Computed values

crystal, case, functional, average effective coordination number of Sc, average first-shell bond length of Sc [Å], average effective coordination number of Hf, average first-shell bond length of Hf [Å], average effective coordination number of O, average first-shell bond length of O [Å]
"scandium-doped HfO2 in the polar Pca2_1 phase, Sc on 12.5% of cation sites with compensating V_O on 3.12% of O sites", "(001) growth plane, 0% biaxial strain, disorder represented by a single quasi-random Hf28Sc4O62 supercell", r2SCAN+rVV10, 6.1, 2.126, 6.6, 2.125, 3.4, 2.125